Calculated properties

Crystal  Symmetry  System  experimental value  Theory  Result
wurtzite AlP  P63mc  +1% uniaxial strain along [11-20]  unstrained AlP (cubic, F-43m): band gap 2.4 eV (298 K)  LDA (VWN)  computed band gap 1.7 eV
GaTlPAs  Pmm2, No. 25  -  -  AM05  formation enthalpy -0.1 eV/atom